Calculated properties

2H-NbS2 (space group No. 194) / PET-OMAD-S (machine-learned potential) (remark: doubtful: it includes the strain energy of another functional's geometry) / E_form -1.12 eV/atom; vs observed: NbS2 (phase not stated): formation enthalpy -356 kJ/mol (298.15 K)
MoWSi2C4 (space group P3m1) / PBEsol+DMFT / largest persistent d-electron local moment in the paramagnet 0.201 Bohr magnetons / largest unscreened (instantaneous) d-shell local moment 1.748 Bohr magnetons / m*/m_band 1.076
W2SSeTe2 (space group No. 156) / r²SCAN+D3(BJ) / lattice constant a 3.379 angstrom / length of lattice vector c 13.46 angstrom / ρ_calc 9.157 g/cm3 / mean nearest-neighbour (NN) spacing 2.561 angstrom
Sc5AgAu4 (space group No. 123) / LDA (remark: doubtful) / electronic density of states near the Fermi level (within about 0.2 eV) 0.838 states/eV per atom
Sc2In3YSb6 (space group No. 156) / WC / calculated Eg 0.00 eV
LuGeTeO6 (space group No. 149) / SOGGA11 / volume 12.8 A^3/atom
CrPt4 (space group No. 87) / MACE-MPA-0 (machine-learned potential) (remark: not the ground state) / E_form -0.16 eV/atom
MgHgZn2Te4 (space group No. 38), +2% isotropic strain within the (010) plane / HSE06 / lattice constant a 4.554 angstrom / length of lattice vector b 8.769 angstrom / length of lattice vector c 13.00 angstrom / ρ_calc 5.539 g/cm3 / mean nearest-neighbour (NN) spacing 2.728 angstrom / smallest first-neighbour distance of magnesium 2.803 angstrom